r2SCAN+rVV10//rev-vdW-DF2 run on ALD surface step CH3OH* + F* → CH3O* + HF* on Mo(110) with 10.7 nm⁻² of preadsorbed F, 1.12 nm² cell (remark: not checked against measurements; the layer rearranges into a lower form than its reference; the layer rearranges into a higher form than its reference, and a lower one may exist; an adsorbed state may be short-lived; the layer has a lower arrangement that the search missed) finished: surface reaction energy ΔE, each adsorbate in its own cell = 0.11 eV
RPBE//r2SCAN+rVV10 run on F-substituted α-quartz SiO2(0001) (3.5 O nm⁻² removed from the clean siloxane surface, 2 F added per O removed), 1.44 nm² cell (remark: a rebuilt layer, which a real surface needn't reach) finished: shift of the vacuum level from the unmodified surface, relative to the potential deep in the slab = 0.55 eV
r2SCAN + Landauer transport run on S substituting for Ni at the Σ3 (112)[1-10] symmetric tilt grain boundary in CsCl-type NiAl, 4.98 solute atoms per nm² (remark: this method missed its lab check on pure metals' clean boundaries; may not be converged) finished: solute-induced increase in specific grain boundary resistance = 1.51 fΩ m², RA product = 1.80 fΩ m², mean reflection coefficient for electrons = 65.3 %, ballistic Landauer conductance per unit area = 0.3625 ×10¹⁵ S/m²
PBEsol on r2SCAN+rVV10 geometries run on Pca2_1 HfO2 (011) slab in vacuum (8 cation layers), polar axis c, with 1 × (O replaced by N on the positive face and O replaced by F on the negative face) per 37 Å² cell (remark: not checked against measurements) finished: surface energy (mean of both faces, relative to the crystal and free HF and NH3 and H2O at 0 K) = 1.73 J/m2, energy relative to the bulk monoclinic (P21/c) phase and free HF and NH3 and H2O at 0 K = 560.7 meV per cation, relative energy of the parent bulk polymorph, referenced to bulk monoclinic P21/c = 60.0 meV per cation, vacuum level of the positively polarized surface relative to the negatively polarized surface = -0.19 eV
HSE06 on r2SCAN geometries run on amorphous InGaZnO_x (In/Ga/Zn molar ratio 5/1/3), In atom (bonded to 4 O; to 5 O without the defect; 2.19 Å from the defect) at an O vacancy (charge 0; the missing O was bonded to 4 In; nearest metals In at 1.8 Å, In at 2.2 Å, In at 2.3 Å, In at 2.5 Å and In at 3.7 Å) (remark: such values missed their lab check, which had only other elements; a learned potential made the glass) finished: ¹¹⁵In C_Q = 279 MHz
r²SCAN run on F at the Rh(111)/TaN(0001) coincidence interface with N-terminated WC-type TaN, one solute atom per 1.00 nm², matched at 16:13 surface cells, rotated by 13.9°, TaN strained by 1.5% and 1.5% (remark: not checked against measurements; an idealized interface, with no sites tried inside the TaN; the fracture surfaces are metastable; the host has moments that may be an artifact) finished: solute free-surface segregation energy, Rh fracture surface vs bulk Rh substitutional site (negative if favourable) = -3.73 eV
RPBE//rev-vdW-DF2 run on surface reaction CH3CH_ads → CH2CH_ads + H_ads on single-crystal Pt(111) (remark: not checked against measurements) finished: surface reaction energy ΔE, each adsorbate in its own cell = -0.04 eV
r²SCAN run on polar orthorhombic (Pca21) ZrO2 with In on 6.25% of the cation sites and compensating vacancies on 1.56% of the O sites, (111) film at -2% biaxial strain, one quasi-random Zr30In2O63 cell, single domain, axis 1 the long one and 3 along the polarization as counted from fluorite (remark: not checked against measurements) finished: e33 = -1.65 C/m2, e31 = -1.28 C/m2, e32 = -1.77 C/m2, e15 = -0.09 C/m2, e24 = 0.78 C/m2
harmonic transition-state theory on optB88-vdW//rev-vdW-DF2 run on reaction Ru(C2H5)Cp(CO)2* → Ru(cyclo[CCHCHCHCH])(C2H5)(CO)2* + H* on Ru(0001) precovered with 7.5 H per nm², 1.59 nm² cell (remark: the same calculation in rev-vdW-DF2 missed its lab check on clean surfaces' barriers; may be too fast, as any rise to the separated fragments isn't counted) finished: 200 °C forward rate constant, log10(k/s⁻¹) = 11.1, 300 °C forward rate constant, log10(k/s⁻¹) = 11.5, 400 °C forward rate constant, log10(k/s⁻¹) = 11.7, base-10 logarithm of the reaction probability per incident gas molecule at 300 °C, if not blocked by the layer = 0.0
HSE06 on r2SCAN+rVV10 geometries run on Sr-doped polar orthorhombic HfO2 (Pca2₁) with Sr on 3.12% of cation sites and charge-compensating vacancies on 1.56% of O sites, (001) film at 0% biaxial strain, one quasi-random Hf31SrO63 cell, uniform polarization reversal with oxygen crossing the cation planes, through Pbcm (remark: not checked against measurements) finished: activation barrier for ferroelectric switching = 190.2 meV per formula unit
r2SCAN+rVV10 run on one Cs atom on a free-standing 1H-WS2 monolayer with an S tetravacancy, two adjacent sites vacant in both the top and bottom faces (remark: this method missed its lab check) finished: binding energy at the most stable site, relative to the free atom (positive = bound) = 3.31 eV, penetration transition-state energy vs. free atom = 3.77 eV, most favourable site energy per Cs atom relative to bulk Cs = -2.54 eV, relative energy of the pass-through transition state (zero: Cs atom in its bulk) = 4.55 eV, energy relative to an adatom on the pristine sheet at its deepest site = -1.62 eV, transition-state energy for passing through the sheet, relative to an adatom on the pristine sheet = 5.47 eV
RPBE ΔSCF on r2SCAN+rVV10 geometries run on bare RuAl(110), surface Al atom (bonded to 6 Ru and 3 Al, and to F of the adsorbate; level with the adsorbate-free surface's top heavy atom) beside reacted HF (split into F (on Al and Ru) and H (on Ru)), coverage 1.00 per nm² (remark: its lab check passed, but had no case like this; other products may be lower) finished: Al 2p3/2 relative binding energy (substrate line set to zero) = 0.96 eV
HSE06 on r2SCAN geometries run on amorphous In-Ga oxide (In:Ga = 3:1), In atom (bonded to 5 O at 2.10 to 2.17 Å), defect-free, quenched sample 4 (remark: such values missed their lab check, which had only other elements; a learned potential made the glass) finished: ¹¹⁵In C_Q = 195 MHz
RPBE//rev-vdW-DF2 run on surface reaction cyclo[C(CH2CH3)(SiI)CHCHCHCH](ads) → cyclo[C(CH2CH3)(Si)CHCHCHCH](ads) + I(ads) on IrSi(011) (Si termination, b < a < c setting) (remark: not checked against measurements) finished: surface reaction energy ΔE, each adsorbate in its own cell = -0.34 eV
r2SCAN+rVV10 run on Si(001)-(2×1) surface terminated with hydrogen except at the reaction site, band of the wag of GeH2 bonded to two Si (mixed with the twist of GeH2 bonded to two Si; one mode per cell) at the reacting site before the step Cl* + H* → HCl(g) (with both atoms from the first of two neighbouring top atoms that aren't dimerised (SiH-Cl and GeH-H); each site atom also has an outer H), 2.4 nm² cell finished: harmonic wavenumber = 590 cm-1, ν̃_harm with H replaced by ²H = 423 cm-1
r²SCAN run on amorphous In-Ga-Zn oxide (In:Ga:Zn = 5:1:6), In atom (bonded to 5 O; 3.95 Å from the defect) at interstitial H (charge +1; as a hydroxyl; nearest metals Zn at 2.4 Å, Zn at 2.4 Å, In at 2.5 Å, Zn at 2.8 Å and In at 2.9 Å) (remark: not checked against measurements; a learned potential made the glass; without the cell's charged background, about 0.2 eV higher per unit of positive charge; with the core hole its sign may differ) finished: initial-state In 1s core-level shift (CLS) from the mean In binding energy in the defect-free film = 0.02 eV, defect-induced initial-state shift in the In 1s binding energy of the same atom = 0.07 eV